First-principles data

formula	space group	functional	result
orthorhombic YNiIr2B2	Cmmm	r²SCAN	mean Bader charge (Y) 1.79 e; mean Bader charge (Ni) -0.05 e; mean Bader charge (Ir) -0.76 e; mean Bader charge (B) -0.12 e
tetragonal SrCuTeF	P4/nmm	GW (G₀W₀@r2SCAN)	quasiparticle weight at valence top 0.75; quasiparticle weight at conduction bottom 0.79
monoclinic Sr2Ag3In	Cm	r²SCAN	theoretical band gap 0.00 eV
monoclinic CdGaBrCl4	C2/m	r2SCAN+rVV10	nearest neighbours (Ga–Cl) 2.12 Å; nearest neighbours (Cd–Cl) 2.52 Å; nearest neighbours (Cd–Br) 2.60 Å